HfSi (Cmmm)
functional: WC
softest optical mode frequency at q = 0 (negative if unstable): 84.17 cm^-1

Sn4C3Ge (P-43m)
functional: LDA
softest optical mode frequency at q = 0 (negative if unstable): 92.69 cm^-1

ZrGe2SiO8 (Cmmm), +1.6% biaxial strain in the (001) plane, other dimensions held
functional: GGA-PBEsol
softest optical mode frequency at q = 0 (negative if unstable): 34.33 cm^-1
orientationally averaged electronic relative permittivity εr,∞: 4.607
polarization-averaged long-wavelength refractive index: 2.147

grattarolaite (Fe3PO7) (R3m)
functional: r²SCAN
remark: not the ground state
softest optical mode frequency at q = 0 (negative if unstable): 50.26 cm^-1

GaB3N2P2 (Imm2), +1.6% biaxial strain in the (010) plane, other dimensions held
functional: MACE-MPA-0+D3(BJ) (machine-learned potential)
remark: doubtful: it relaxed to a cell whose proportions differ from the given one's by over 8%
softest optical mode frequency at q = 0 (negative if unstable): -309.6 cm^-1

ScIn3N4 (Pm-3m), +1.2% uniaxial strain along [111]
functional: PET-MAD-S 1.6 (machine-learned potential)
softest optical mode frequency at q = 0 (negative if unstable): 127.4 cm^-1

InAl2AsBi2 (Cm)
functional: GGA-PBE
softest optical mode frequency at q = 0 (negative if unstable): 30.09 cm^-1

Pb2TiSnO6 (P4/mmm)
functional: GGA-PBEsol
softest optical mode frequency at q = 0 (negative if unstable): -169.8 cm^-1

Co3PtNiSi5 (P4mm)
functional: PET-OMat-S (machine-learned potential)
softest optical mode frequency at q = 0 (negative if unstable): -58.57 cm^-1

ZrPtS2Se2 (Pm)
functional: GFN1-xTB (tight binding)
remark: doubtful: it relaxed to a cell whose proportions differ from the given one's by over 8%
softest optical mode frequency at q = 0 (negative if unstable): 34.76 cm^-1

ε-InSe, -2% biaxial strain in the (0001) plane
functional: PBE+D3(BJ)
softest optical mode frequency at q = 0 (negative if unstable): 19.14 cm^-1

BiSbSTe2, 2D sheet, +4.5% biaxial strain in its plane
functional: MACE-MPA-0+D3(BJ) (machine-learned potential)
softest optical mode frequency at q = 0 (negative if unstable): 35.41 cm^-1

LaYGa2O6 (P3m1)
functional: MACE-MPA-0 (machine-learned potential)
softest optical mode frequency at q = 0 (negative if unstable): -28.54 cm^-1

4H-GeC, +1% biaxial strain in the (0001) plane
functional: GGA-PBEsol
softest optical mode frequency at q = 0 (negative if unstable): 117.0 cm^-1

Al3SbAs2 (P3m1)
functional: GGA-PBE
softest optical mode frequency at q = 0 (negative if unstable): 53.30 cm^-1

C, 2D sheet
functional: PET-OMat-S (machine-learned potential)
softest optical mode frequency at q = 0 (negative if unstable): 866.1 cm^-1

HfVSe4 (Cmmm)
functional: PET-OMat-S (machine-learned potential)
softest optical mode frequency at q = 0 (negative if unstable): 19.62 cm^-1

rock-salt PbSe, +2% uniaxial strain along [110]
functional: rev-vdW-DF2
softest optical mode frequency at q = 0 (negative if unstable): 34.01 cm^-1

Ru2PtPd2Ni3 (Pmm2)
functional: PET-OMat-S (machine-learned potential)
softest optical mode frequency at q = 0 (negative if unstable): 98.13 cm^-1

Cu4Co3Ni (P4/mmm)
functional: EAM (force field)
softest optical mode frequency at q = 0 (negative if unstable): 74.47 cm^-1

ordered Si0.5Ge0.5 (Ama2), -2% uniaxial strain along [010]
functional: GGA-PBEsol
softest optical mode frequency at q = 0 (negative if unstable): 63.17 cm^-1

ordered Cd0.5Zn0.5GeO3 (R3)
functional: MACE-MPA-0 (machine-learned potential)
softest optical mode frequency at q = 0 (negative if unstable): 85.24 cm^-1

W3Ta4 (R-3m)
functional: PET-OMat-S (machine-learned potential)
softest optical mode frequency at q = 0 (negative if unstable): 19.50 cm^-1

ordered W0.5Mo0.5SSe (P3m1), -1% biaxial strain in the (0001) plane
functional: PET-OMat-S+D3(BJ) (machine-learned potential)
softest optical mode frequency at q = 0 (negative if unstable): 15.78 cm^-1

Al8BGe5 (R-3m)
functional: PET-OMat-S (machine-learned potential)
softest optical mode frequency at q = 0 (negative if unstable): 22.69 cm^-1

cubic perovskite CsCdF3 (Pm-3m)
functional: GGA-PBE
softest optical mode frequency at q = 0 (negative if unstable): 73.16 cm^-1
orientationally averaged electronic relative permittivity εr,∞: 2.611
polarization-averaged long-wavelength refractive index: 1.616
linear birefringence (e-ray index minus o-ray index): 0.000

WC-type ZrTe, -0.75% biaxial strain in the (0001) plane
functional: GGA-PBE
softest optical mode frequency at q = 0 (negative if unstable): 198.3 cm^-1

ordered SnS0.5Se0.5 (R-3m), -1% biaxial strain in the (11-20) plane
functional: PET-OMat-S (machine-learned potential)
softest optical mode frequency at q = 0 (negative if unstable): -44.34 cm^-1

Y2CaSe4 (Fd-3m)
functional: GGA-PBE
softest optical mode frequency at q = 0 (negative if unstable): 46.21 cm^-1

LiNi2Tl (P6_3/mmc)
functional: SevenNet-l3i5 (machine-learned potential)
softest optical mode frequency at q = 0 (negative if unstable): 50.41 cm^-1

CdSnPSb (R3m)
functional: PBE+D3(BJ)
softest optical mode frequency at q = 0 (negative if unstable): 40.16 cm^-1

LaSnAlTiO6 (F-43m)
functional: MACE-MPA-0 (machine-learned potential)
softest optical mode frequency at q = 0 (negative if unstable): -129.8 cm^-1